1. PbFe<sub>2</sub>SnO<sub>6</sub> [P4/mmm], at 6 GPa: SCAN magnetic moment 0.72 μ_B/atom